Simulation summary

ZrSn3Se8 [P-3m1] was studied in rVV10, where its ρ equals 5.563 g/cc, its mean distance to the closest neighbouring atom equals 2.766 angstrom, its cell length a equals 3.900 angstrom, its lattice parameter c equals 24.45 angstrom and its average distance from the Zr site to its 6 nearest neighbors equals 2.742 angstrom.